Computed values

Calculations on surface decomposition of Al(C2H5)I2* to Al(C2H5)I* + I* on the Al termination of Al3Ta(110) with r2SCAN+rVV10//rev-vdW-DF2 (remark: the same calculation in rev-vdW-DF2 missed its lab check) yield an Ea from the adsorbed reactant of 0.36 eV and a transition-state energy referenced to the vapour-phase reactant of -2.00 eV. Calculations on the gas-phase dissociation HfCl2(NEt2)⁻ → HfCl2⁻ + NEt2 with ωB97M-V//ωB97X-D3(BJ) (remark: not checked against measurements) yield a fragmentation energy at 0 K of 3.51 eV. With HSE06, we obtain for a vacancy–H defect pair (V(S)–H(i)) in sphalerite (zinc sulfide) (in its lowest form at each charge) (remark: not checked against measurements) a P_min (q = -1, EF at VBM), lowest principal value of the elastic dipole tensor Pij (P > 0 for expansion) of -7.5 eV, a P2 (principal elastic dipole components ordered P1 ≤ P2 ≤ P3, positive = expansive), q = -1, EF = E_VBM of -7.3 eV and a maximum eigenvalue of the elastic dipole tensor Pij for q = -1 and EF = E_VBM (positive = expansive) of -0.7 eV. With r2SCAN+rVV10, we obtain for the reaction C6H15OSi* + H* → C6H16OSi at a full inhibitor layer of (tert-butyl)(dimethylamino)dimethylsilane (bound by SiMe2(tBu)(NMe2) + H* → SiC6H15* + C2H7N; 2.1 per nm²) on a-SiO2 slab with 4.1 surface OH per nm² (1.45 nm² cell) (remark: this method missed its lab check on layers' densities and losses; one patch of a glass that a learned potential made; the slab has a lower form) a reaction energy to the separated products of 2.50 eV. Calculations on an O atom (neighbours Ga at 1.84 Å (which has 4 O), Ga at 1.86 Å (4 O), Zn at 2.00 Å (4 O); H at 2.29 Å; 2.3 Å from the defect) at interstitial H (charge 0; as H on metal; nearest metals Zn at 1.9 Å, Ga at 2.2 Å, Ga at 2.8 Å, Ga at 2.9 Å and Ga at 3.0 Å) in amorphous Ga-Zn oxide (Ga:Zn = 5:1) with r2SCAN (remark: a learned potential made the glass; this form is never the stable one in HSE06) yield a site-projected s spin magnetisation (PAW sphere) of 0.007 electrons and a p-projected spin density integrated over the atomic PAW sphere of 0.075 electrons. With r2SCAN with a full core hole, we obtain for an O atom (of a hydroxyl; neighbours Ga at 1.85 Å (which has 4 O), In at 2.21 Å (5 O); H at 0.967 Å; 0.97 Å from the defect) at interstitial H (charge +1; as a hydroxyl; nearest metals Ga at 2.5 Å, In at 2.7 Å, Zn at 3.0 Å, In at 3.2 Å and Ga at 3.6 Å) in a-InGaZnO4 cooled at a rate of 270 × 10¹² K/s (1 eV broadening, energy scale calibrated to ZnO's measured peak) (remark: not checked against measurements; a learned potential made the glass) a maximum cross-section σ_max of the 1st of 2 O K-edge absorption peaks of 1.23 Mb and a X-ray absorption cross-section σ at the 2nd of 2 O K-edge peaks of 1.05 Mb. With ωB97M-V//ωB97X-D3(BJ), we obtain for O atom loss from gaseous HfOF2 to form HfF2 (remark: not checked against measurements; the spin-orbit correction may lower a closed shell slightly too much) a bond dissociation energy D_0 of 6.73 eV. With RPBE//r2SCAN+rVV10, we obtain for the reaction SiH2(g) → SiH2* (addition to dangling bonds; the Si atom bridges the two sites) at two neighbouring atoms of a step's edge (bare C and bare C) on otherwise H-terminated 4H-SiC(0001) with bilayer steps (2.62 nm² cell) (remark: r2SCAN+rVV10 missed its lab check on barriers; a lower path may exist; a spin crossing wasn't calculated; a structure isn't fully relaxed) a ΔETS with reactants at infinite separation as reference of -3.07 eV. With r2SCAN+rVV10, we obtain for a freestanding (0001)-oriented α-Al2O3 (corundum structure, R-3c) film 8 cation layers thick (indexed on a 4.8 × 4.8 × 13.0 Å cell, with 1 × (O replaced by 2 F) on each face per 20 Å² cell) (remark: not checked against measurements; the k-mesh can miss a band edge) an ionisation energy (mean of both faces) of 10.34 eV, an electron affinity E_vac − EC (avg. of both sides) of 3.62 eV and a calculated band gap Eg (counting any surface states) of 6.73 eV. Calculations on B bound to a monovacancy in cubic tungsten (Im-3m) (vacancies in equilibrium, under 1 bar each of B2H6 and H2, if no compound forms) with r2SCAN+rVV10 on rescaled r2SCAN geometries (remark: not checked against measurements) yield a log10 of the boron solubility (atoms per host atom) at 100 °C of -30.8, a log10 of the boron solubility (atoms per host atom) at 400 °C of -14.2 and a log10 of the boron solubility (atoms per host atom) at 800 °C of -6.3. Calculations on Ga incorporated on the Ni sublattice in cubic nickel disilicide (Fm-3m) with RPBE (remark: not checked against measurements) yield a principal value of the isotropic elastic dipole tensor, P (positive = expansive) of 13.1 eV. Calculations on Zn and Nb co-doped wurtzite GaN (33.3% and 16.7% of cation sites, respectively) (stress-free, one quasi-random Ga24Zn16Nb8N48 cell, single domain) with PBEsol (remark: the same calculation in r2SCAN+rVV10 missed its lab check) yield a piezo coefficient d33 of 9.2 pm/V, a piezo coefficient d31 of -3.5 pm/V, a piezo coefficient d15 of -2.5 pm/V and an effective thin-film piezoelectric constant d33,f, clamped in plane, along c of 6.20 pm/V. Calculations on an isolated system of one neutral iodine atom and one neutral barium atom (lowest electronic state found, positive if the Ba end is positive) with scalar-relativistic r2SCAN yield a dipole moment at R = 0.35 Å of -0.47 D, a dipole moment at R = 0.4 Å of 0.65 D, a dipole moment at R = 0.45 Å of 0.92 D, a dipole moment at R = 0.5 Å of -0.11 D, a dipole moment at R = 0.6 Å of 0.80 D and a dipole moment at R = 0.7 Å of -0.18 D. With B3LYP-D4/C-PCM, we obtain for Si–O bond cleavage in Si(OH)3-OSiH3 (a cluster model of SiO2) by F⁻ in aqueous solution (6 further explicit waters, etchant at 1 mol/L, associative path) (remark: this method missed its lab check) a Gibbs free energy increase at 25 °C between the two points that define the ωB97M-V barrier of 66.2 kJ/mol. Calculations on Ti self-diffusion in bulk hcp Ti with PBEsol (remark: the same calculation in r2SCAN missed its lab check) yield an E^f_SIA (Ti) of 2.37 eV. Calculations on the gas-phase reaction Mo(NtBu)2(NEt2)2 → Mo(NtBu)2(NEt2) + NEt2 with a collision-limit estimate on ωB97M(2)//PBE0-D3(BJ) (remark: not checked against measurements) yield a log10 of an upper bound on the high-pressure rate constant in s⁻¹ at 200 °C of -14.3, a log10 of an upper bound on the high-pressure rate constant in s⁻¹ at 300 °C of -8.0 and a log10 of an upper bound on the high-pressure rate constant in s⁻¹ at 400 °C of -3.7. Calculations on the reaction Si-O + HF → Si-F + H-O of one molecule with one Si-O bond in porous organosilicate glass (SiCOH) with a CH3:Si ratio of 2:3 (Si27C18O45H54 model) (at one 1.63 Å bond picked for a low product, with the attacked Si bonded to 3 O and 1 C, and the leaving O to 2 Si at an angle of 138° to the bond) with PBE0-D3(BJ) on r2SCAN+rVV10 geometries (remark: barely checked against measurements; the glass is a bond-switching model; probably about 0.2 eV too low, to judge by coupled cluster on molecules; the highest of 2 saddles) yield a transition-state energy relative to the gas-phase molecule and pristine glass of 0.95 eV and an activation energy Ea from the lowest-energy pre-reaction state at the bond of 1.28 eV. Calculations on tetragonal (P42/nmc) ZrO2 with Ga on 3.12% of the cation sites, Sc on 3.12% of the cation sites and compensating vacancies on 1.56% of the O sites (stress-free, one quasi-random Zr30GaScO63 cell) with HSE06 (remark: not checked against measurements) yield a mean optical dielectric constant of 4.68. With r2SCAN on r2SCAN+rVV10 geometries, we obtain for an N atom (in C6H18N3Si; bonded to 2 C and Si, and to Rh of the surface; one of 2 alike) of reacted SiH(NMe2)3 (split into C6H18N3Si (on Rh) and H (on Rh)) on bare Rh(111) (coverage 1.01 per nm²) (remark: other products may be lower) an initial-state Bader charge of N (no core hole) of -1.40 e, an atoms-in-molecules (AIM) charge on N with the core vacancy present and its charge counted of -1.28 e and a ΔN_Bader of the adsorbate (core-hole state minus ground state, overestimates charge transfer) of 0.70. With r2SCAN, we obtain for O segregated at the Σ7 (21-30)[0001] symmetric tilt grain boundary in hcp Ru (one solute atom per 0.61 nm²) (remark: only its sign was checked against measurements; the host has moments that may be an artifact) a Rice-Wang strengthening energy per solute atom (positive = strengthening, negative = embrittling), solute left at its as-cleaved site of -2.00 eV and a change in the Griffith work of interfacial separation due to the solute (solute left at the site where cleavage finds it) of -0.53 J m⁻². With scalar-relativistic MP2, we obtain for an isolated system of one neutral copper atom and one neutral cadmium atom (lowest electronic state found, spin-unrestricted) (remark: unlike r2SCAN's) a 2M_S at R = 0.8 Å of 1. With optB88-vdW//rev-vdW-DF2, we obtain for the reaction SiH3SiH* → SiH3* + SiH* on Si/Ti-terminated C54-TiSi2(131) (axes a < b < c) (remark: not checked against measurements; an adsorbate has partly split) an energy of reaction with all species adsorbed separately of -0.67 eV. Calculations on PtTl2 (I4/mcm) (r2SCAN structure) with r2SCAN + Boltzmann transport with a constant mean free path (remark: this method missed its lab check) yield an apparent Hall density at T = 295 K based on the magnitude of the average RH of 1.52 ×10²² cm⁻³ and a 295 K Hall mobility per nm of MFP of 2.53 cm²/(V s). With PBEsol, we obtain for substitutional Fe in fcc gold (remark: this method missed its lab check) a principal value of the isotropic elastic dipole tensor, P (positive = expansive) of -4.2 eV. With r2SCAN on r2SCAN+rVV10 geometries, we obtain for a surface Ti atom (bonded to 5 N, and to S of the adsorbate; 0.1 Å below the adsorbate-free surface's top heavy atom) beside intact adsorbed HexSH on pristine TiN(100) (coverage 0.86 per nm²) an initial-state Bader charge of Ti (no core hole) of 1.82 e and an atoms-in-molecules (AIM) charge on Ti with the core vacancy present and its charge counted of 1.44 e. Calculations on Ti(i) migration in diamond-cubic germanium (path: the lowest for long-range travel, charge +1) with r2SCAN (remark: this method missed its lab check) yield a lowest principal component of the activation elastic dipole tensor, transition state minus the orientation average of the ground state (positive if the crystal expands) of 2.5 eV, an intermediate principal value of the saddle-point elastic dipole tensor relative to the orientation-averaged ground state (positive = expansive) of 5.2 eV and a maximum eigenvalue of the elastic dipole difference P_saddle − ⟨Pgs⟩, with ⟨ ⟩ the average over orientations (positive = expansive) of 7.1 eV. With PBEsol ΔSCF on r2SCAN+rVV10 geometries, we obtain for a surface Hf atom (bonded to 5 O, and to 2 F of the adsorbate; 0.4 Å below the adsorbate-free surface's top heavy atom) beside reacted XeF2 (split into Xe (on Hf) and 2 × F (on Hf)) on clean monoclinic HfO2(-111) surface (coverage 0.76 per nm²) (remark: its lab check passed, but had no case like this; other products may be lower; less sure for a transition metal in a compound) a Hf 4f7/2 relative binding energy (substrate line set to zero) of 0.04 eV. With r2SCAN+rVV10 on rescaled rev-vdW-DF2 geometries, we obtain for P in place of one Mo atom 2.4 Å below the Si-terminated Mo3Si(110) surface (remark: the same calculation in rev-vdW-DF2 missed its lab check on pure metals) a substitution energy E_sub with PH3 gas minus 3/2 H2 as the P reservoir and solid Mo as the Mo reservoir of 0.98 eV and a seg. energy (ref. like site at depth 4.1 Å, negative favors this site) of -0.02 eV. Calculations on an O atom (bonded to 3 In; 3.22 Å from the defect) at interstitial H (charge +1; as a hydroxyl; nearest metals Zn at 2.3 Å, In at 2.6 Å, In at 2.7 Å, In at 2.8 Å and In at 2.8 Å) in indium zinc oxide (amorphous, 2 In per 1 Zn) with HSE06 on r2SCAN geometries (remark: such values missed their lab check; a learned potential made the glass) yield a ¹⁷O quadrupolar coupling constant C_Q of -4.44 MHz. Calculations on surface decomposition of CH2C(CH)CH2* to CH2C(C)CH2* + H* on the Al termination of RuAl(100) with RPBE//rev-vdW-DF2 (remark: the barrier may be too low, as DFT didn't follow the whole path) yield an Ea from the adsorbed reactant of 1.43 eV. Calculations on Mg_Ga complexed with Hf_Ga at the (10-10) wall between 180° domains in wurtzite-structured GaN (the zigzag inversion boundary IDB*, charge 0, defect at (0.333, 0.667, 0) and (-0.333, 0.333, -0.5) of the non-polar parent's cell, one defect per 99 Å² of wall) with HSE06 on r2SCAN+rVV10 geometries (remark: not checked against measurements; a deeper place may be missing) yield a defect binding energy at the domain wall, where positive values favour binding of 0.105 eV. Calculations on the O vacancy in hexagonal germanium dioxide (charge 0) with r2SCAN (remark: the vacancy's electrons may be shared out unevenly) yield a Q_Ge (Bader, single atom at r = 1.4 Å from the defect centre) of 1.91 e, a Q_Ge (Bader, single atom at r = 1.5 Å from the defect centre) of 1.89 e, a Q_O (Bader, single atom at r = 2.5 Å from the defect centre) of -1.26 e, a Q_O (Bader, single atom at r = 2.6 Å from the defect centre) of -1.25 e, a Q_O (Bader, single atom at r = 2.7 Å from the defect centre) of -1.25 e and an average Bader charge of 2 O atoms 2.8 Å from the defect center of -1.26 e.